First-principles data

Compound, Symmetry, Functional, Result
tetragonal CuLa2O6Th, "P4/mmm, #123", HSE, calculated lowest direct bandgap 2.45 eV
monoclinic As2Cd3Ga2P2S4Si2, "Pc, #7", r²SCAN, E_f -0.55 eV per atom